We ran GAM on TaHf2YO8 [I-4m2, tetragonal] (remark: doubtful: it includes the strain energy of another functional's geometry) and found that its formation energy per atom is -2.61 eV atom⁻¹.

We ran DFT (LDA) on LiNaSe [P4/nmm, tetragonal] and found that its formation energy per atom is -1.20 eV atom⁻¹.

We ran SevenNet-l3i5 (machine-learned potential) on MgBa4Se5 [R-3m, rhombohedral] and found that its formation energy per atom is -1.83 eV atom⁻¹.

We ran SCAN+rVV10 on In2ZnCu2Se2S3 [Cm, monoclinic] (remark: doubtful: it includes the strain energy of another functional's geometry) and found that its formation energy per atom is -0.63 eV atom⁻¹.

When AlInCuZr [Pmmm, orthorhombic] is calculated with r2SCAN+SOC, the formation energy per atom is -0.34 eV atom⁻¹.

We ran vdW-DF2 on AlGaB2P4 [Amm2, orthorhombic] and found that its formation energy per atom is -0.27 eV atom⁻¹.

We ran DFT-HSE06 on ZnYCdCa [P4mm, tetragonal] (remark: doubtful: it includes the strain energy of another functional's geometry) and found that its formation energy per atom is -0.34 eV atom⁻¹.

We ran PET-OMat-S (machine-learned potential) on ordered Mg0.5Cd0.5Se [P4/mmm, tetragonal] and found that its formation energy per atom is -0.84 eV atom⁻¹.

When Al4BSb5 [Imm2] is calculated with DFT-PBEsol, the formation energy per atom is 0.05 eV atom⁻¹.

We ran RPA@r2SCAN on ZnSi3 [P-6m2] and found that its formation energy per atom is 0.56 eV atom⁻¹.

We ran OFR2 on CoFe [Amm2, orthorhombic] (remark: doubtful: it includes the strain energy of another functional's geometry) and found that its formation energy per atom is 0.20 eV atom⁻¹.

When CoTi2Ge [F-43m, cubic] is calculated with SevenNet-0 (machine-learned potential), the formation energy per atom is -0.34 eV atom⁻¹.

We ran vdW-DF-C09 on MgAs2O6 [P-31m] and found that its formation energy per atom is -1.65 eV atom⁻¹.

We ran MACE-MPA-0 (machine-learned potential) on BiSrAsO6 [P312, trigonal] and found that its formation energy per atom is -1.72 eV atom⁻¹.

When Al4NP2As [P-4m2, tetragonal] is calculated with BEEF-vdW, the formation energy per atom is -0.59 eV atom⁻¹.

We ran rMS-RPBEl on ordered Sn0.5Si0.5O2 [Pnc2, orthorhombic] and found that its formation energy per atom is -1.85 eV atom⁻¹.